We ran the study of adsorption in HSE06+D4 (starting from r²SCAN's structures) on the (001) surface plane of beta-VO₅P and found that its adsorption energy E_ads of H₂O calculated using HSE06 with the D4 dispersion correction is -1.06 eV, its adsorption energy E_ads of NH₃ calculated using HSE06 with the D4 dispersion correction is -1.46 eV and its HSE06+D4 adsorption energy difference (H₂O minus NH₃) is 0.39 eV. We ran the study of adsorption in HSE06+D4 (starting from r²SCAN+rVV10's structures) on the (110) surface plane of Cu₂LaKSb₂S₆ [Pmn2₁, no. 31] (slab: large) and found that its adsorption energy E_ads of H₂O calculated using HSE06 with the D4 dispersion correction is -0.98 eV.